[transition-state theory on ωB97M-V//r2SCAN+rVV10] a-HfO2 with a surface OH coverage of 6.7 per nm², reaction O-H* + ZnEt2 → O-ZnEt* + C2H6 (ZnEt2 = diethylzinc) at a full inhibitor layer of (dimethylamino)trimethylsilane (bound by SiMe3(NMe2) + H* → SiC3H9* + C2H7N; 2.5 per nm²), 1.19 nm² surface unit cell, gas-phase pressure of 10 Pa (remark: not checked against measurements; one patch of a glass that a learned potential made; with estimated vibrations): log10 of the net rate per site in s⁻¹, ignoring competing reactions (150 °C) = -1.2, log10 of the net rate per site in s⁻¹, ignoring competing reactions (250 °C) = -1.4, log10 of the net rate per site in s⁻¹, ignoring competing reactions (350 °C) = -1.4